DFT results

Within r²SCAN, the neutral Cs vacancy (VCs) (9-fold site) in Cs3SnPSe7 (P-1, no. 2) (relative to the pure elements, supercell of 24 atoms) (remark: doubtful: it includes the strain energy of another functional's geometry) is found to have a defect formation energy of 3.9 eV.
The neutral Pt vacancy (VPt) (6-fold site) in Sr3Pt7Au2 (C2/m, no. 12) (supercell of 36 atoms) was studied in vdW-DF3-opt1, where its density of states N(E) averaged over approximately EF ± 0.4 eV equals 0.485 states/eV per atom.
Within OFR2, Nb5Se4 (I4/m, no. 87) is found to have a density of states N(E) averaged over approximately EF ± 0.4 eV of 0.552 states/eV per atom.
Within LDA, W8Ru (I4/mmm, no. 139) (remark: doubtful: it includes the strain energy of another functional's geometry) is found to have a formation energy from the elements of 0.1 eV per atom.
Within GGA-PBEsol, the (100) surface of Y2RuF2 (I4/mmm, no. 139) (12.2 Å thick film) is found to have a WF of 3.4 eV.
Bi substituting for Se in MgCdSe2 (P-4m2) (1 in 16) was studied in r²SCAN, where its total magnetic moment per cell equals 1 Bohr magnetons and its largest atomic spin magnetic moment equals 0.287 Bohr magnetons.
BaCaCdSb2 (Cmc21) was studied in PBE0, where its calculated largest Eg near the Fermi energy equals 1.420 eV and its calculated E_LUMO − E_HOMO equals 1.420 eV.
The (110) surface of Ti3TaIn2 (P4/mmm, no. 123) (9.3 Å thick film) was studied in PET-OMat-S (machine-learned potential), where its surface energy per unit area equals 1.5 J/m2.
Ti replacing Mg (TiMg) in Mg2GeO4 (I41/amd, no. 141) (substitution level 1/8) was studied in GGA-PBEsol (remark: doubtful: the moment doesn't fit the electron count, so bands are partly filled on this k-mesh), where its optical reflectivity at a wavelength of 589 nm equals 2.652 %, its index of refraction at 589 nm equals 1.375, its 589 nm extinction coefficient equals 0.095, its index of refraction at 193 nm equals 1.907 and its 193 nm extinction coefficient equals 0.566.
The (0001) surface of Fe4Co3 (R-3m, no. 166) (11.3 Å thick film) was studied in r²SCAN, where its ⟨dNN⟩ equals 2.388 Å, its film thickness t from the outermost nuclear positions equals 10.45 Å and its shortest interatomic distance d_min equals 2.338 Å.
The (100) surface of ordered Ta0.5Nb1.5TiC3 (C2/m, no. 12) (9.3 Å thick film) was studied in GGA-PBEsol, where its surface energy per unit area equals 3.5 J/m2.
The (010) surface of TiCu2 (Cmcm, no. 63) (9.0 Å thick film) was studied in HSEsol, where its WF equals 4.7 eV.